trigonal SnInAsSe in P3m1 by r2SCAN+rVV10 -> average volume per atom 29 Å^3/atom